Simulation summary

vacancy-ordered double perovskite cesium tellurium iodide was studied in DFT-PBEsol, where its mean electron mass equals 0.24 m_e.